Formula, Space group, Case, Method, Remark, Result
tetragonal NaAuC₂, P4/mmm, -, HSE06, -, theoretical smallest direct gap 2.242 eV
BaInSiH, P3m1, -, PBEsol+SOC, -, hole mass (harmonic mean over directions) 0.126 m_e
rhombohedral NaRhSSe, R3m, -, r2SCAN, -, lattice constant a 3.675 Å; lattice constant c 19.82 Å; density 5.090 g/cm³; mean distance to the nearest neighbour 2.556 Å
trigonal BaZnBiH, P3m1, -, r2SCAN-L, -, hole mass (harmonic mean over directions) 0.086 m_e
L21 NbRu₂Al, -, "+1.5% (001) biaxial strain, out-of-plane dimension fixed", r2SCAN, -, mean distance to the nearest neighbour 2.692 Å; shortest distance from Ru to its first shell of neighbours 2.692 Å; longest distance from Ru to its first shell of neighbours 2.692 Å
rhombohedral Cd₃HgTe₄, R3m, +1.5% [11̄00] uniaxial strain, r2SCAN, without LO-TO splitting, top optical phonon 153 cm-1
trigonal BaMgZn₂Al₂, P3̄m1, -, r2SCAN, -, "resistivity times mean free path, ρλ (along c) 20.53 10⁻¹⁶ Ω m²"
cubic double perovskite strontium aluminum niobate, -, +1.6% [110] uniaxial strain, mTASK, -, theoretical smallest direct gap 4.051 eV
tetragonal Y₂RuAgC, P4/mmm, -, r2SCAN, -, energy of formation -0.48 eV/atom
CoAl2Si, P63/mmc, -, r2SCAN, without LO-TO splitting, top optical phonon 423 cm-1
tetragonal HfZnBi, I4/mmm, -, optB88-vdW, -, density of states within about 0.2 eV of the Fermi level 0.466 states/eV per atom
triclinic Ag₂InGaSeTe₃, P1, at 6 gigapascals, r2SCAN, -, lowest optical phonon at the zone centre (negative if imaginary) 19.79 cm⁻¹